AgSbSe₃ (C2/m), neutral Se on the Ag site (Se(Ag)), 30-atom cell, from the pure elements / GGA-PBEsol / E_form 0.6 eV
Pb4SnS3Se2 (Imm2), neutral Sn-on-S antisite (site 3 of 3), 30-atom cell, from the pure elements / PET-MAD-S 1.6 (machine-learned potential) / E_form 2.7 eV
ScHf2ZrN4 (P2/m), neutral Hf vacancy (site 1 of 2), 32-atom cell, from the pure elements / HSE (remark: doubtful: it includes the strain energy of another functional's geometry) / E_form 2.9 eV
NbGaF₆ (P312), neutral F vacancy (V(F)), 24-atom cell, from the pure elements / r²SCAN (remark: doubtful: it includes the strain energy of another functional's geometry) / E_form 4.7 eV